Simulation summary

compound	symmetry	method	ρ_calc [g/cc]	decomposition energy (negative if stable) [meV/atom]	cohesive energy [eV/atom]	density of states at the Fermi energy [per eV per atom]
IrCo3Si8	Pm-3m, No. 221	r²SCAN	6.23	30	5.31	0.33